Calculated properties

formula  space group  case  theory  result
TaIrSi  Pnma, No. 62  -  PET-OMAD-S (machine-learned potential)  formation enthalpy -0.84 eV per atom
TaTiSi₂  Cmmm, No. 65  -  LDA  D_calc 8.083 g/cc; average distance from each atom to its closest neighbor 2.541 Å; lattice parameter a 3.512 Å; b-axis lattice constant 4.470 Å; lattice constant c 7.459 Å; average distance from the Ta site to its 12 nearest neighbors 2.798 Å
InGaAlP₃  C222, No. 21  -  LDA  electron band mass 0.19 m₀
Nb₃N₅  Cmcm, No. 63  under uniaxial strain of +1.2% in the [100] direction  GGA-PBE  electron band mass 0.39 m₀